At the PBEsol ΔSCF on r²SCAN+rVV10 geometries level, a C atom (in C12H34N4Zr; bonded to 3 H and N; C-N 1.46 Å; one of 3 alike) of reacted Zr(NEtMe)4 (turned into C12H34N4Zr (with H2 from the slab, on O)) on α-cristobalite SiO2(101) surface with 4.9 single silanol groups per nm² (0.61 nm⁻² coverage) (remark: its lab check passed, but had no case like this; other products may be lower) shows a C 1s binding energy (referenced to the vacuum level of the adsorbate-free surface, calibrated to one measured line) of 291.01 eV.